Computed values

Calculations on the recoil ejection of AlF from the surface of F-modified Al(111) (21.8 F nm⁻² added to the bare surface) (AlF with its shared ligands kicked outward normal to the surface, its Al bonded to 3 surface Al and 5 surface F atoms, its F atoms making 1 bonds to surface Al, Al 1.01 Å under the uppermost atom, 0.83 nm², 0 K, one run at 12.74 eV recoil, fragment being the kicked atoms carrying any ligands that held on, minus any that split away) with r2SCAN molecular dynamics yield a height of the departing fragment above its starting position at 85.7 fs of 3.52 Å, a height of the departing fragment above its starting position at 111.96 fs of 4.02 Å, a height of the departing fragment above its starting position at 137.9 fs of 4.57 Å, a height of the departing fragment above its starting position at 163.4 fs of 5.01 Å and a height of the departing fragment above its starting position at 187.22 fs of 5.53 Å.
With r2SCAN molecular dynamics, we obtain for the recoil ejection of HfF from the surface of fluorinated monoclinic HfO2(001), with 7.6 bridging F per nm², then modified (added HF: 0.9 per nm²) (kick along the outward normal to the group HfF as a whole, which has 4 Hf-O and 2 Hf-F bonds to the surface and whose Hf lies 1.74 Å below the highest atom, 1.06 nm² cell at 0 K, one trajectory after a recoil of 14.12 eV, the departing fragment being the kicked atoms with any ligands that hung on them, less any that have broken away) (remark: may be off, as the trajectory didn't conserve energy well) a height of the departing fragment above its starting position at 14.8 fs of 0.54 Å, a height of the departing fragment above its starting position at 29.8 fs of 1.04 Å, a height of the departing fragment above its starting position at 46.3 fs of 1.54 Å, a height of the departing fragment above its starting position at 64.3 fs of 2.01 Å, a height of the departing fragment above its starting position at 88.3 fs of 2.52 Å and a height of the departing fragment above its starting position at 119.8 fs of 3.02 Å.